| Formula | Case | measured | Method | Remark | Highest zone-center phonon [cm⁻¹] |
|---|---|---|---|---|---|
| rhombohedral bismuth iron oxide | -1.5% [0001] uniaxial strain, lateral dimensions fixed | unstrained BiFeO3 (R3c): highest zone-centre phonon = 598.84 cm⁻¹ (E mode, highest Raman-active mode) | HSE06 hybrid DFT | without LO-TO splitting | 679 |